Calculated properties

LDA predicts that HfSSe/HfS₂ heterobilayer (top/bottom) in AbC/AcB stacking, upper layer S-Hf-Se bottom to top (sites lettered from the bottom, anions in capitals, strained to a common lattice) (remark: not checked against measurements) has an interlayer spacing between the facing atomic planes of 2.897 Å, an electrostatic potential step (vacuum above minus below) of 31.1 mV, an interlayer shear mode of rigid layers of 12.2 cm-1 and an interlayer breathing mode of rigid layers of 31.2 cm-1.
r²SCAN+rVV10 gives an AbC AbC parallel bilayer of CdI₂-structured CaCl₂ (sites lettered from the bottom, anions in capitals) an interlayer spacing between the facing atomic planes of 2.969 Å, an interlayer shear mode of rigid layers of 20.1 cm-1 and an interlayer breathing mode of rigid layers of 38.6 cm-1.
r²SCAN+rVV10 gives a bilayer of GaSe-type GaInS2 (S-Ga-In-S from the bottom) on GaSe-type GaInS2 (S-In-Ga-S from the bottom) in AbbA BccB stacking (sites lettered from the bottom, anions in capitals) (remark: not checked against measurements) an interlayer spacing between the facing atomic planes of 3.126 Å, an electrostatic potential step (vacuum above minus below) of -0.2 mV, an interlayer shear mode of rigid layers of 15.9 cm-1, an interlayer breathing mode of rigid layers of 27.6 cm-1, a mean electrostatic potential at the upper layer's atoms minus the lower's of -0.8 mV and an electron transfer from the lower layer to the upper of 0.41 ×10¹² cm⁻².
optB86b-vdW gives a Janus WSSe homobilayer with atomic sequence Se-W-S-S-W-Se and stacking sequence AbA BcB from bottom to top (at +2% biaxial strain, sites lettered from the bottom, anions in capitals) (remark: not checked against measurements; sensitive to the choice of valence shells) an interlayer spacing between the facing atomic planes of 3.003 Å.
optB86b-vdW predicts that parallel-stacked bilayer GaSe in the AbbA BccB configuration (at +2% biaxial strain, sites lettered from the bottom, anions in capitals) (remark: not checked against measurements; sensitive to the choice of valence shells) has an interlayer spacing between the facing atomic planes of 3.164 Å.
r²SCAN+rVV10 gives a bilayer of GaSe-type In2SeTe (Se-In-In-Te from the bottom) in AbbA CaaC stacking (sites lettered from the bottom, anions in capitals) an interlayer spacing between the facing atomic planes of 3.269 Å, an interlayer shear mode of rigid layers of 11.6 cm-1 and an interlayer breathing mode of rigid layers of 21.0 cm-1.
rev-vdW-DF2 gives ZrSSe (S-Zr-Se from the top) on SnS₂ in the AbC AbC stacking (sites lettered from the bottom, anions in capitals, strained to a common lattice) (remark: not checked against measurements; sensitive to the choice of valence shells) an interlayer spacing between the facing atomic planes of 2.909 Å.
LDA predicts that SnSSe/ZrSe₂ heterobilayer (top/bottom) in AbC/AcB stacking, upper layer Se-Sn-S bottom to top (sites lettered from the bottom, anions in capitals, strained to a common lattice) (remark: not checked against measurements) has an interlayer spacing between the facing atomic planes of 2.820 Å, an electrostatic potential step (vacuum above minus below) of -170.2 mV, an interlayer shear mode of rigid layers of 19.2 cm-1 and an interlayer breathing mode of rigid layers of 36.3 cm-1.